## Mg2CdHgS2Se2 (space group Pmm2)
PET-OMAD-S (machine-learned potential) results
speed of sound (shear waves, polycrystal): 1.753 km/s
Debye temperature (elastic): 200.2 K

## InAuRb2Br4 (space group P2/m, #10)
DFT (PBEsol) results
speed of sound (shear waves, polycrystal): 0.942 km/s
Debye temperature (elastic): 94.14 K

## Ta3VO10 (space group P1)
PET-OMat-S+D3(BJ) (machine-learned potential) results
speed of sound (shear waves, polycrystal): 3.052 km/s
Debye temperature (elastic): 445.2 K

## Mo2Co5Pt (space group Amm2)
SevenNet-0 (machine-learned potential) results
speed of sound (shear waves, polycrystal): 2.374 km/s
Debye temperature (elastic): 345.5 K

## Cu3Co6NbTa2 (space group Immm, #71)
PET-OMat-S (machine-learned potential) results
speed of sound (shear waves, polycrystal): 2.259 km/s
Debye temperature (elastic): 326.9 K

## Sr3CaAu4P4 (space group C2/m)
PET-OMat-S (machine-learned potential) results
speed of sound (shear waves, polycrystal): 2.144 km/s
Debye temperature (elastic): 249.9 K

## Sn3Zr5O16 (space group P1, #1)
rigid-ion Morse (force field) results
remark: doubtful: the cell isn't fully relaxed
speed of sound (shear waves, polycrystal): 4.545 km/s
Debye temperature (elastic): 672.6 K

## RuVF6 (space group R-3, #148)
DFT (PBEsol) results
speed of sound (shear waves, polycrystal): 2.758 km/s
Debye temperature (elastic): 390.3 K

## NbTaN2 (space group Amm2, #38)
PET-OMat-S (machine-learned potential) results
speed of sound (shear waves, polycrystal): 3.928 km/s
Debye temperature (elastic): 588.5 K

## Bi2Sr3BaO (space group Immm, #71)
DFT (PBEsol) results
speed of sound (shear waves, polycrystal): 1.984 km/s
Debye temperature (elastic): 205.7 K

## Cd4SeO3 (space group P-43m)
PET-OMat-S (machine-learned potential) results
speed of sound (shear waves, polycrystal): 1.580 km/s
Debye temperature (elastic): 197.4 K

## Sr4As2ClBr (space group P2/m, #10)
DFT (PBEsol) results
speed of sound (shear waves, polycrystal): 2.130 km/s
Debye temperature (elastic): 223.9 K

## Mg3CaSe4 (space group Cm, #8)
DFT (PBEsol) results
speed of sound (shear waves, polycrystal): 1.524 km/s
Debye temperature (elastic): 169.3 K

## MgCaSrAs2 (space group Cmc21, #36)
DFT (PBEsol) results
speed of sound (shear waves, polycrystal): 2.732 km/s
Debye temperature (elastic): 304.4 K

## HgCdC4N4Se3S (space group P1, #1)
DFT (PBEsol) results
speed of sound (shear waves, polycrystal): 0.862 km/s
Debye temperature (elastic): 100.6 K

## GaMnLa (space group P4/nmm, #129)
DFT (PBEsol) results
remark: not the ground state
speed of sound (shear waves, polycrystal): 1.720 km/s
Debye temperature (elastic): 208.4 K

## Ta2LuLaO8 (space group C2, #5)
DFT (PBEsol) results
speed of sound (shear waves, polycrystal): 2.780 km/s
Debye temperature (elastic): 397.6 K

## Nb6CuAg3 (space group Amm2)
PET-OMat-S (machine-learned potential) results
speed of sound (shear waves, polycrystal): 2.353 km/s
Debye temperature (elastic): 302.6 K

## AlK3P2 (space group Ibam, #72)
DFT (PBEsol) results
speed of sound (shear waves, polycrystal): 2.585 km/s
Debye temperature (elastic): 280.2 K

## TlLiMg2Se4 (space group Cm, #8)
DFT (PBEsol) results
speed of sound (shear waves, polycrystal): 1.702 km/s
Debye temperature (elastic): 191.1 K

## CdBeSr4P2As2 (space group Pm, #6)
DFT (PBEsol) results
speed of sound (shear waves, polycrystal): 2.053 km/s
Debye temperature (elastic): 227.4 K

## RuOsP4 (space group P2/m, #10)
DFT (PBEsol) results
speed of sound (shear waves, polycrystal): 4.427 km/s
Debye temperature (elastic): 598.2 K

## Ni2CoFe3 (space group P4/mmm, #123)
r2SCAN meta-GGA results
speed of sound (shear waves, polycrystal): 1.631 km/s
Debye temperature (elastic): 247.1 K

## B5N4P (space group I-4)
GFN1-xTB (tight binding) results
speed of sound (shear waves, polycrystal): 8.948 km/s
Debye temperature (elastic): 1531 K